1. La2Co4Al [P-6m2]: r2SCAN (remark: the magnetic order is undecided) total magnetic moment per atom 0.00 Bohr magnetons per atom